Calculated properties

DFT-PBEsol predicts that TaMoTiC$_3$ (P3m1) (pressure: 4 GPa) has an electronic density of states near the Fermi level (within about 0.2 eV) of 0.386 states/eV per atom.
DFT-PBEsol gives Cu5Zn4Al (P4/mmm) an electronic density of states near the Fermi level (within about 0.2 eV) of 0.230 states/eV per atom.